Computed values

HfSn2SiO8 (space group Immm) by r2SCAN meta-GGA => CBM effective mass 0.33 m_e
Fe2AgS3 (space group Cmce) by HSE06 hybrid DFT => ΔE<sub>f</sub> 0.16 eV atom⁻¹